DFT results

[revTPSS] O9Pb3SnTi2 (Pmm2), Cl dopant on an O site (ClO) (site 6 of 6), 1 in 18: calculated maximum gap around the Fermi energy = 1.328 eV, calculated energy gap between occupied and unoccupied states = 0.000 eV